formula, space group, method, ΔE_mix vs. Imm2 GaAl4Sb5 and Imm2 GaIn4Sb5 [meV atom⁻¹]
In3AlGaSb5, Cm, PBEsol, 1.874